CaIrAs [P213] / r2SCAN+rVV10 / magnetic moment: 0.00 μB/atom